First-principles data

Crystal; Space group; System; Method; Result
Ag2CdSnTe4; I-42m; Sb substituting for Te, 1 in 16; DFT (r2SCAN); "lattice constant a 6.454 Å; lattice constant c 13.02 Å; mean distance from the doped site to its 4 nearest neighbours 2.767 Å; change in volume per atom -0.376 %"
beta1-Cu3Al; -; substitutional Mo impurity at the Al site (Mo_Al), site fraction 1/8; DFT (r2SCAN); "lattice constant a 5.801 Å; mean distance from the doped site to its 8 nearest neighbours 2.571 Å; change in volume per atom 0.967 %"